tetragonal Cr5V3 [P4/mmm, No. 123], (110) slab, t_film = 10.1 Å
functional: HSE06
work function: 4.8 eV